* the gas-phase ligand exchange TiF4 + BCl3 → TiClF3 + BCl2F: PW6B95-D3(BJ)//ωB97X-D3(BJ) (remark: not checked against measurements) reaction enthalpy at 298 K -35.6 kJ/mol
* surface reaction HI* + Cl* → HCl* + I* on the Cu(111) surface: harmonic transition-state theory on r2SCAN+rVV10//rev-vdW-DF2 (remark: the same calculation in rev-vdW-DF2 missed its lab check on barriers; no saddle, as the path falls straight to the products) log10 of the forward rate constant in s⁻¹ (200 °C, per site at unit coverages) 12.8, log10 of the forward rate constant in s⁻¹ (300 °C, per site at unit coverages) 12.6, log10 of the forward rate constant in s⁻¹ (400 °C, per site at unit coverages) 12.4, log10 of the backward rate constant in s⁻¹ (300 °C, per site at unit coverages) 8.3
* the gas-phase dissociative electron attachment e⁻ + TaCl3Br2 → TaCl3Br⁻ + Br: r2SCAN-D4//ωB97X-D3(BJ) (remark: not checked against measurements; a ground state's spin is unsure) thermochemical threshold energy at 0 K 1.31 eV
* reaction MoH2Cp2(g) + 2 SiH3CH3(g) → MoSi2(s) + 6 C2H2(g) + 6 H2(g): CCSD(T) with measured sublimation enthalpies and rev-vdW-DF2's formation energy of the solid reaction enthalpy at 298 K 10.64 eV
* zinc-blende gallium arsenide (F$\bar{4}$3m, #216), Pd atom occupying a Ga lattice site, charge -1, no free-carrier scattering, 1e20 defects/cm³: r2SCAN + T-matrix and Boltzmann transport (remark: this method missed its lab check on dopants that give free carriers; the defect's scattering is probably a little low; rough, as its electronic state depends on the k-points; rough, as an atom is too loosely held to be harmonic; sensitive to a small gap between the defect's levels) lattice thermal conductivity at 300 K (with only the defect's force-constant change) 19.8 W/(m K)
* amorphous Ga-Zn-O with Ga:Zn = 5:1, Ga atom (bonded to 5 O; 2.88 Å from the defect) at an O vacancy holding two H (charge 0; as two H on metals; the missing O was bonded to 2 Ga and 2 Zn; nearest metals Zn at 1.8 Å, Ga at 2.0 Å, Ga at 2.1 Å, Zn at 2.3 Å and Ga at 3.3 Å): LAK on r2SCAN geometries (remark: such values missed their lab check; a learned potential made the glass) quadrupole coupling C_Q of ⁷¹Ga -21.2 MHz
* Cl-elimination step cyclo[C(CH$_{2}$CH$_{3}$)(SiCl$_{2}$)CHCHCHCH]* → cyclo[C(CH$_{2}$CH$_{3}$)(SiCl)CHCHCHCH]* + Cl* on a NiSi(111) slab with Ni/Si termination: r2SCAN+rVV10//rev-vdW-DF2 (remark: not checked against measurements; the surface itself rearranges) reaction energy (each species adsorbed separately) -0.68 eV
* amorphous In-Ga oxide (In:Ga = 2:1), O vacancy (charge +1; the missing O was bonded to 1 In and 2 Ga; nearest metals Ga at 2.0 Å, In at 2.1 Å, Ga at 2.6 Å, Ga at 2.9 Å and In at 3.6 Å): r²SCAN (remark: not checked against measurements; a learned potential made the glass; the structure isn't a minimum in HSE06; it may ionize in a larger cell; this form is never the stable one in HSE06) standard deviation of the whole ESR pattern from In, Ga and H hyperfine splittings 233.3 mT, standard deviation of the whole ESR pattern from In, Ga and H hyperfine splittings (without the nucleus that adds most) 71.8 mT, participation ratio of the spin (as a share of a cell of about 180 atoms) 0.100
* AlN(0001) with 75% of the surface Al atoms bearing NH$_{2}$ and 25% bearing NH$_{3}$, bis(cyclopentadienyl)ruthenium adsorbed, 1.00 nm² cell, gas at 10 Pa: transition-state theory on rev-vdW-DF2//r2SCAN+rVV10 (remark: not checked against measurements; the polar slab has an unscreened field) log10 of the equilibrium fractional coverage by the intact molecule, ignoring reactions (250 °C) -8.6
* Nb on Hf's site beside a vacancy of S in free-standing monolayer 1T-HfS2: HSE06 (remark: such values missed their lab check) transition level above valence band (+2/+1) 1.11 eV, transition level below conduction band (+2/+1) 1.08 eV, transition level relative to the vacuum level (+2/+1) -5.95 eV, transition level above valence band (+1/0) 1.60 eV, transition level below conduction band (+1/0) 0.59 eV, transition level relative to the vacuum level (+1/0) -5.46 eV
* Mo(110) (clean) vs. a-HfO$_{2}$ (6.7 OH nm⁻²), initial uptake of Mo(C6H6)2 with no inhibitor, precursor at 10 Pa: transition-state theory on rev-vdW-DF2//r2SCAN+rVV10 (no better than guessing on published processes) (remark: this method missed its lab check on sticking probabilities; first steps on ideal surfaces, not a film's selectivity; one patch of a glass that a learned potential made; this approach missed its lab check on selectivity; uptake on HfO2 is rough; uptake on Mo(110) may be too high) log10 of the uptake rate on Mo(110) over that on HfO2 (150 °C) 12.7, log10 of the uptake rate on Mo(110) over that on HfO2 (250 °C) 11.0, log10 of the uptake rate on Mo(110) over that on HfO2 (350 °C) 9.8
* conversion of aqueous [Ce(HO$_{2}$)$_{2}$(H$_{2}$O)$_{5}$]²⁺ to [Ce(HO$_{2}$)$_{3}$(H$_{2}$O)$_{4}$]⁺ by uptake of HO$_{2}$⁻ and loss of H$_{2}$O, ligand, in any protonation state: peroxide: PBE0-D3(BJ)/SMD//B3LYP-D4 with 12 explicit outer waters (remark: the same calculation in ωB97M-V/SMD missed its lab check; the method's mean absolute error on like measurements is 2.2 log units) log10 of the binding constant at 25 °C 7.7
* polar dissociation of an isolated CHBrI molecule to CBrI⁺ and H⁻ by electron impact: B2GP-PLYP-D3(BJ)//ωB97X-D3(BJ) (remark: not checked against measurements) thermochemical threshold energy at 0 K 11.60 eV
* Si(100)-(2×1), with one Cl on each dimer atom, C atom (bonded to H, C and N; one of 2 alike) of intact adsorbed 1,3-dimethylimidazol-2-ylidene, coverage 0.85 per nm²: r2SCAN ΔSCF on r2SCAN+rVV10 geometries (remark: a bond of the surface opens; less sure, as electrons probably drifted into a level that the hole pulls down) core-level C 1s binding energy (from the vacuum level of the adsorbate-free surface, calibrated to one measured line) 291.83 eV
* amorphous Si$_{2}$N$_{2}$O surface model with NH$_{2}$, OH and NH groups at respective areal densities of 1.7, 3.4 and 3.4 nm⁻², reaction O-H* + GeH4 → O-GeH3* + H2, 1.18 nm² cell: ωB97M-V//r2SCAN+rVV10 (remark: r2SCAN+rVV10 missed its lab check on barriers; its edge-sharing tetrahedra may be unusually reactive; one patch of a glass that a learned potential made; the slab has a lower form) activation barrier (from the adsorbed state) 1.76 eV, transition-state energy (relative to the separated reactants) 1.43 eV
* hydroxylated wurtzite ZnO(0001) (5.6 bridging OH/nm²) following adsorption of 3.7 HF/nm², 1.08 nm² cell: RPBE//r2SCAN+rVV10 (remark: a rebuilt layer, which a real surface needn't reach; the polar slab has an unscreened field) shift of the vacuum level from the unmodified surface (against the potential deep in the slab) 2.25 eV
* non-crystalline In–Ga–Zn oxide with [In]:[Ga]:[Zn] = 3:1:2, In atom (bonded to 5 O at 2.07 to 2.28 Å), defect-free, quenched sample 4: HSE06 on r2SCAN geometries (remark: such values missed their lab check, which had only other elements; a learned potential made the glass) quadrupole coupling C_Q of ¹¹⁵In -312 MHz
* gaseous AlI2, name: aluminium diiodide: r2SCAN-D4//ωB97X-D3(BJ) adiabatic ionization energy 7.30 eV
* β-silicon nitride, Ta atom occupying a Si lattice site, charge 0, spin 1/2, about Cs symmetry, nucleus: Si with 4 N at 1.70 to 1.73 Å, 3.2 Å from the atom with the most spin: HSE06 net spin on the atom (in its Voronoi cell) 0.007 electrons, net s spin on the atom (in its PAW sphere) 0.003 electrons, net p spin on the atom (in its PAW sphere) 0.005 electrons, net d spin on the atom (in its PAW sphere) 0.001 electrons
* non-crystalline In–Ga–Zn oxide with [In]:[Ga]:[Zn] = 2:3:1, O atom (neighbours Ga at 1.90 Å (which has 3 O), Zn at 1.94 Å (4 O), In at 2.13 Å (5 O); 1.94 Å from the defect) at an O vacancy (charge 0; the missing O was bonded to 2 In, 1 Ga and 1 Zn; nearest metals Ga at 1.6 Å, In at 1.7 Å, Zn at 2.1 Å, In at 2.5 Å and In at 3.5 Å): r²SCAN (remark: not checked against measurements; a learned potential made the glass; with the core hole its sign may differ) initial-state O 1s binding-energy shift (relative to its element's mean in the defect-free film) 0.05 eV, initial-state O 1s binding-energy shift (relative to the same atom without the defect) 0.51 eV
* PtAl (P2$_{1}$3, #198), off-center C on the Al site: LAK + defect scattering theory (remark: not checked against measurements; only the initial slope, as a whole at.% may add far less; spin-orbit coupling would change it) residual resistivity in the dilute limit 51.6 μΩ cm per at.%
* oxygen-deficient Al-doped rutile TiO$_{2}$ (4 Ti-site Al and 2 O vacancies in 8 f.u.), lowest arrangement found, stress-free, space group P1, the ideal rutile cell's axes a ≤ b: PBEsol on r2SCAN+rVV10 geometries (remark: not checked against measurements; the rutile cell is probably only metastable) mean Born effective charge of Ti along a 5.15 e, mean Born effective charge of Ti along b 5.18 e, mean Born effective charge of Ti along c 5.70 e, mean Born effective charge of Al along a 3.04 e, mean Born effective charge of Al along b 3.09 e, mean Born effective charge of Al along c 3.34 e
* m-ZrO$_{2}$ (space group P21/c) with substitutional Gd at 6.25% and Si at 3.12% of cation sites plus charge-compensating vacancies at 1.56% of O sites, stress-free, one quasi-random Zr29Gd2SiO63 cell: r2SCAN+rVV10 monoclinic angle 99.2 degrees, volume per cation site 35.57 Å³
* gas-phase dissociation Te(OEt)2 → Te(OEt) + OEt: ωB97M-V//ωB97X-D3(BJ) (remark: not checked against measurements; a structure keeps a stray imaginary mode) bond dissociation energy at 0 K 2.29 eV